Ru5Co (R32), (10-10) slab, 6.6 Å film
functional: PET-OMat-S (machine-learned potential)
specific surface energy: 3.08 J/m²

AuAlSe2 (C2/m)
functional: r2SCAN meta-GGA
calculated bandgap energy: 1.48 eV